According to r2SCAN, from the optical spectrum, PuB₆ [Pm-3m] has a plasma frequency ωp of the free electrons of 1.38 eV.